Calculated properties

BaRuPtO6 in P-31c
functional: SevenNet-l3i5 (machine-learned potential)
transverse speed of sound in a polycrystal: 2.244 km/s
elastic Debye temperature: 300.5 K

monoclinic C10H8I2N2Pt in C2/c, external pressure of 0.5 GPa
functional: rVV10
theoretical band gap: 1.44 eV